a regular Si-Si bond with added H and NH2 near the interface of nitrided SiO2 on Si(001), 1.2 Å into the Si from interface 1 | hybrid DFT (HSE06) (remark: one site in one model; a metastable level; a lower structure may be missing; this method missed its lab check) | Fermi energy relative to the Si VBM at which charge states +2 and +1 are equally stable: 0.25 eV
interstitial O near the interface of HfO2/SiO2 on Si(110), 1.6 Å into the amorphous HfO2 from interface 3, the second interface of SiO2 with HfO2, bonded to 2 Hf + 1 O at charge 0, bonded to 3 Hf at charge -2 | DFT (r2SCAN) (remark: one site in one model; one charge is only metastable; its depth differs with its charge; the same calculation in HSE06 missed its lab check) | Fermi energy relative to the Si VBM at which charge states 0 and -1 are equally stable: -0.44 eV